Simulation summary

| Compound | System | Method | Remark | Transition-state energy (relative to the separated reactants) [eV] | Activation barrier (from the adsorbed state) [eV] | Shift of the transition-state energy by the inhibitor (inhibited less uninhibited surface, each at its best site) [eV] | Reaction energy (from the separated reactants to the adsorbed products) [eV] | Reaction energy (from the separated reactants to the separated products) [eV] |
|---|---|---|---|---|---|---|---|---|
| amorphous HfO<sub>2</sub> film surface with an areal OH density of 6.7/nm² | reaction O-H* + Y(MeCp)3 → O-Y(MeCp)2* + MeCpH (Y(MeCp)3 = tris(methylcyclopentadienyl)yttrium) at a full inhibitor layer of (dimethylamino)trimethylsilane (bound by SiMe3(NMe2) + H* → SiC3H9* + C2H7N; 2.5 per nm²), less one molecule per cell,, simulation cell cross-section 1.19 nm² | ωB97M-V//r2SCAN+rVV10 | not checked against measurements; one patch of a glass that a learned potential made | 0.29 | 1.60 | 1.04 | -0.44 | -1.03 |